CsTlI2 in P-3m1
functional: SCAN
direction-averaged hole mass mh (harmonic mean): 1.211 m0

NbVCSi in R3m, No. 160
functional: AM05
theoretical VBM–CBM gap: 0.00 eV

Pb₆O in P3̄1c, No. 163, -1% biaxial strain parallel to (0001)
functional: MACE-MPA-0 (machine-learned potential)
mean atomic volume: 27.6 A^3/atom

Ti₄ZrN₅ in Immm, No. 71
functional: DFT-PBEsol
theoretical VBM–CBM gap: 0.00 eV